Simulation summary

Crystal, System, Functional, Remark, Harmonic wavenumber [cm-1], Harmonic wavenumber with deuterium substituted for hydrogen [cm-1]
(101)-oriented alpha-cristobalite SiO2 with 4.9 Q3 Si-OH surface sites per nm², "band of the antisymmetric O-H stretch of hydrogen-bonded OH2 bonded to La (one mode per cell) at the reacting site before the step La-O-H* + HfCl4 → La-O-HfCl3* + HCl (earlier: LaCp3 binds at O-H and loses Cp as CpH, then H2O replaces the grafted group's Cp with OH, releasing CpH (twice)), simulation cell of 1.6 nm²", r2SCAN+rVV10, "such values missed their lab check in r2SCAN+rVV10; other bonds also changed, which the equation doesn't show", 3675, 2691